Simulation summary

According to DFT (PBEsol), a neutral Mn-site vacancy in Mn6CN2 (No. 162) (27 atoms per supercell, pure elements as reference) has a defect formation enthalpy ΔH_f of 1.52 eV.

At the HSE06 hybrid DFT level, a neutral Cd-site vacancy (site 4 of 6) in ordered Cd0.75Zn0.25S0.125Se0.875 (No. 156) (48 atoms per supercell, pure elements as reference) (remark: doubtful: it includes the strain energy of another functional's geometry) shows a defect formation enthalpy ΔH_f of 4.24 eV.

At the HSE06 hybrid DFT level, a neutral native Al interstitial in Al6As5Sb (No. 21) (24 atoms per supercell, pure elements as reference) (remark: doubtful: it includes the strain energy of another functional's geometry) shows a defect formation enthalpy ΔH_f of 3.51 eV.

At the r²SCAN+rVV10 level, a neutral C-site vacancy in Zr5C2N3 (No. 139) (50 atoms per supercell, pure elements as reference) shows a defect formation enthalpy ΔH_f of 1.63 eV.